compound & symmetry & system & functional & remark & result \\
\hline
orthorhombic CdPt$_2$Ca$_2$ & Immm & - & BEEF-vdW & - & density of states within about 0.2 eV of the Fermi level 0.407 states/eV per atom \\
Co2Ir3Al5 & C2/m & - & MACE-MPA-0 (machine-learned potential) & - & elastic Debye temperature 447.6 K \\
orthorhombic ZnPd$_5$Pt$_4$ & Pmmm & - & HISS & - & density of states within about 0.2 eV of the Fermi level 0.838 states/eV per atom \\
hexagonal BiTi$_4$N$_2$S & P$\bar{6}$m2 & - & DFT-LDA & - & density of states within about 0.4 eV of the Fermi level 0.527 states/eV per atom \\
tetragonal TcCs$_2$Br$_4$I$_2$ & I4/mmm & (100) surface, 3.9 Å thick film & PET-OMAD-S (machine-learned potential) & - & surface energy 0.12 J/m2 \\
cubic Laves phase Co$_2$Hf & - & Pt substituting for Co, 1 in every 16 substituted & r²SCAN & doubtful: two programs disagree under PBEsol & change in volume per atom 1.911 % \\
monoclinic V$_2$Ta$_3$C$_5$ & C2/m & (100) surface, 13.3 Å thick film & r2SCAN+SOC & - & density of states within about 0.2 eV of the Fermi level 0.339 states/eV per atom \\
Sn5Pb3S2Se2Te4 & I4mm & - & GGA-PBEsol & - & formation energy -0.37 eV/atom \\
B19 TiPd & Pmma & (100) surface, 9.1 Å film & GGA-PBEsol & - & surface energy 1.99 J/m2 \\
monoclinic Mo$_3$W$_3$TaN$_7$ & Cm & neutral W monovacancy (site 2 of 3), simulation box of 42 atoms & r²SCAN & - & density of states within about 0.4 eV of the Fermi level 0.414 states/eV per atom \\
eta-Cu$_3$Ti$_3$O & - & Ag substituting for Ti, 1 in every 12 substituted & HSE & - & density of states within about 0.4 eV of the Fermi level 0.544 states/eV per atom \\
tetragonal Zr$_4$N$_5$ & I4/m & (100) surface, 7.2 Å thick film & HSE & - & work function 1.85 eV \\
chalcopyrite ZnGeAs$_2$ & I$\bar{4}$2d & - & WC & - & theoretical gap between filled and empty levels 0.041 eV \\
cubic CaBa$_7$ & Fm$\bar{3}$m & Hf substituting for Ca, 1 in every 4 substituted & GGA-PBEsol & doubtful: a missing or small moment may come from starting with too little spin, or none & substitution energy 2.56 eV \\
monoclinic In$_2$Ti$_5$ & C2/m & Ga substituting for In, 1 in every 8 substituted & GAM & doubtful: it includes the strain energy of another functional's geometry & substitution energy -0.85 eV \\
tetragonal Pd$_4$RhCa$_5$ & P4/mmm & (110) surface, 9.9 Å thick film & HSE & doubtful: it includes the strain energy of another functional's geometry & surface energy 0.79 J/m2 \\
monoclinic SnCr$_2$Ag$_2$S$_6$ & C2/m & (010) surface, 10.7 Å thick film & r²SCAN & - & largest spin moment on one atom 3.030 μB \\
HfZrTa2Si2 & - & (100) film, about 8 Å thick & DFT-LDA & - & density of states within about 0.2 eV of the Fermi level 1.046 states/eV per atom \\
AgMnInTe3 & P1 & Se substituting for Te (next to 1 Ag, 1 In and 2 Mn), 1 in 18 & DFT-LDA & - & theoretical widest gap near the Fermi level 0.348 eV; theoretical gap between filled and empty levels 0.348 eV \\
OsSi2 & Cmce & (110) surface, 9.5 Å film & optB86b-vdW & doubtful & work function 4.96 eV \\
Al7P3As3Sb & Imm2 & neutral Al vacancy (site 3 of 7), 28-atom cell, from the pure elements & r2SCAN+rVV10 & doubtful: it includes the strain energy of another functional's geometry & formation energy 4.02 eV \\
tetragonal Ni$_2$Fe$_3$Mn & P4mm & (110) surface, 8.0 Å thick film & GGA-PBEsol & - & density of states within about 0.2 eV of the Fermi level 1.091 states/eV per atom; spin polarisation near the Fermi level -60.99 %; largest spin moment on one atom 3.603 μB \\
Cs2TeCl4Br2 & I4/mmm & (100) surface, 3.8 Å film & GGA-PBEsol & - & ionization potential 6.31 eV \\
Sc5Al3N8 & P4mm & neutral Al vacancy (site 2 of 2), 32-atom cell & r2SCAN+SOC & doubtful: the moment doesn't fit the electron count, so bands are partly filled on this k-mesh & net spin moment of the cell 2.48 μB; largest spin moment on one atom 0.491 μB; largest orbital moment on one atom, in size 0.001 μB \\